Computed values

perovskite YTiO$_3$ [Pnma, #62]; Meep, on r2SCAN with the gap of HSE06; wire-grid polarizer extinction ratio at 365 nm: 4.4 dB; TM transmittance of the wire-grid polarizer at 365 nm: 42 %